Simulation summary

Compound, Symmetry, Case, Theory, Remark, Result
monoclinic hafnium oxide, -, "(Zr(Hf) + Zr(Hf)) complex, net spin 0 μB at charge 0 and 1 μB at charge -1", DD-r2SCAN, the host also self-traps holes; such values missed their lab check, FWHM at 0 K of the luminescence from hole capture by a centre of charge -1 0.54 eV
aluminum nitride (AlN), -, "(Ca(Al) + Vac(Al)) complex, net spin 2 μB at charge -2 and 1 μB at charge -3, in a metastable form at charge -2", HISS, the pair isn't bound at some charges; such values missed their lab check, luminescence band width at 0 K for capture of an electron by the defect with charge -2 0.59 eV; FWHM at 0 K of the luminescence from hole capture by a centre of charge -3 0.56 eV
HZO (HfZrO4), Pc, "S(O), on the O site with 2 Hf + 1 Zr neighbours at a mean 2.11 Å, net spin 1 μB at charge +1 and 0 μB at charge 0", HSE06 hybrid DFT, one charge is never the lowest (negative U); such values missed their lab check, luminescence band width at 0 K for capture of an electron by the defect with charge +1 0.50 eV
aluminum arsenide (AlAs), -, "vanadium at the Al position, net spin 2 μB at charge 0 and 3 μB at charge -1", DD-r2SCAN, such values missed their lab check, luminescence band width at 0 K for capture of an electron by the defect with charge 0 0.15 eV; FWHM at 0 K of the luminescence from hole capture by a centre of charge -1 0.16 eV
β-silicon nitride, -, "(Vac(N) + H(i)) complex, on the N site with 3 Si neighbours at a mean 1.73 Å, net spin 0 μB at charge +2 and 1 μB at charge +1", HSE06 hybrid DFT, one charge is never the lowest (negative U); such values missed their lab check, luminescence band width at 0 K for capture of an electron by the defect with charge +2 0.43 eV
4H-silicon carbide, P6_3mc, "(Ge(Si) + Mg(Si)) complex, on the hexagonal site of Si and the quasi-cubic site of Si, net spin 1 μB at charge -1 and 0 μB at charge -2", HSE06 hybrid DFT, the pair isn't bound at some charges; such values missed their lab check, luminescence band width at 0 K for capture of an electron by the defect with charge -1 0.41 eV; FWHM at 0 K of the luminescence from hole capture by a centre of charge -2 0.35 eV
β-Ga2O3, C2/m, "C on O's site next to a vacancy of O, on the O site with 4 Ga neighbours at a mean 2.01 Å and the O site with 3 Ga neighbours at a mean 1.87 Å, net spin 0 μB at charge +2 and 1 μB at charge +1, in a metastable form at charge +1", HSE06 hybrid DFT, one charge is never the lowest (negative U); one vibration describes it poorly; the host also self-traps holes; such values missed their lab check, FWHM at 0 K of the luminescence from hole capture by a centre of charge +1 0.46 eV
cubic diamond (carbon), -, "(Ge(C) + H(i)) complex, net spin 1 μB at charge 0 and 0 μB at charge -1, in a metastable form at charge 0", HISS, the pair isn't bound at some charges; such values missed their lab check, luminescence band width at 0 K for capture of an electron by the defect with charge 0 0.30 eV; FWHM at 0 K of the luminescence from hole capture by a centre of charge -1 0.26 eV
magnesium oxide (MgO), -, "Pt(Mg), net spin 0 μB at charge +2 and 1 μB at charge +1", DD-r2SCAN, such values missed their lab check, FWHM at 0 K of the luminescence from hole capture by a centre of charge +1 0.80 eV
rutile (titanium dioxide), -, "Fe(Ti), net spin 4 μB at charge 0 and 5 μB at charge -1", HISS, a lower electronic state was found; depends on the cell's size; such values missed their lab check, luminescence band width at 0 K for capture of an electron by the defect with charge 0 0.66 eV
zinc-blende GaAs, F-43m, "Pd on Ga's site, net spin 3 μB at charge 0 and 2 μB at charge -1", DD-r2SCAN, the spin is unsure; such values missed their lab check, luminescence band width at 0 K for capture of an electron by the defect with charge 0 0.11 eV; FWHM at 0 K of the luminescence from hole capture by a centre of charge -1 0.10 eV
baddeleyite (zirconia), -, "N(O), on the O site with 3 Zr neighbours at a mean 2.09 Å, net spin 1 μB at charge +2 and 0 μB at charge +1, in a metastable form at charge +1", HISS, it has rearranged away from the named sites; one charge is never the lowest (negative U); such values missed their lab check, luminescence band width at 0 K for capture of an electron by the defect with charge +2 0.46 eV
rutile GeO2, P42/mnm, "Tc on Ge's site, net spin 3 μB at charge 0 and 2 μB at charge -1", r2SCAN meta-GGA, one charge would lose its carrier to a band; such values missed their lab check, FWHM at 0 K of the luminescence from hole capture by a centre of charge -1 0.53 eV
tetragonal SrTiO3, I4/mcm, "Hg on Ti's site, net spin 0 μB at charge +2 and 1 μB at charge +1", DD-r2SCAN, one charge is never the lowest (negative U); depends on the cell's size; may include a distortion of the host itself; such values missed their lab check, luminescence band width at 0 K for capture of an electron by the defect with charge +2 0.66 eV
rhombohedral lanthanum aluminate, -, "Co(Al), net spin 3 μB at charge -1 and 2 μB at charge -2", DD-r2SCAN, a lower electronic state was found; such values missed their lab check, FWHM at 0 K of the luminescence from hole capture by a centre of charge -2 0.52 eV
bromellite (beryllium oxide), -, "B(Be), net spin 0 μB at charge -3 and 1 μB at charge -4, in a metastable form at charge -3", HISS, the same atoms are lower as another defect; an unsure charge correction; such values missed their lab check, FWHM at 0 K of the luminescence from hole capture by a centre of charge -4 0.74 eV